1. wurtzite gallium(III) nitride (P6₃mc), Be–Fe defect pair (Beᵢ–Fe(Ga)), charge +2, spin 5/2, about Cs symmetry, nucleus: Ga with 4 N at 1.93 to 1.95 Å, 3.21 Å from the atom with the most spin, mean of 2 alike: DD-PBE0 on HSE06 geometries (remark: the isotropic part lacks core polarization) gallium-69 contact hyperfine constant 7.41 MHz, b(⁶⁹Ga) (axial hf term, A∥ = a + 2b) 1.19 MHz